Computed values

Within DFT (PBEsol), hexagonal titanium disilicide (P6222) (C40 structure, (0001)[01-10] shear, all other stress components relaxed) (remark: the same calculation in r2SCAN missed its lab check) is found to have a theoretical shear strength at the first true-stress peak of 14.7 GPa.

Within DFT (PBEsol), HfN (Fm-3m) (in shear on (110) along [1-10], other stresses relaxed) (remark: the same calculation in r2SCAN missed its lab check; in r2SCAN an instability sets in before the peak) is found to have a theoretical shear strength at the first true-stress peak of 28.1 GPa.

orthorhombic dinickel silicide (Pnma) (Co2Si prototype, b < a < c setting, pure shear stress on (010) along [001], other strains free to relax) was studied in RPBE (remark: the same calculation in r2SCAN missed its lab check), where its theoretical shear strength at the first true-stress peak equals 5.45 GPa.

Ni3Sn4 (C2/m) (Ni3Sn4-type structure, axes b < c < a, β = 105°, in shear on (100) along [010], other stresses relaxed) was studied in DFT (r2SCAN) (remark: this method missed its lab check), where its theoretical shear strength at the first true-stress peak equals 9.50 GPa and its ideal-strength-to-shear-modulus ratio equals 0.175.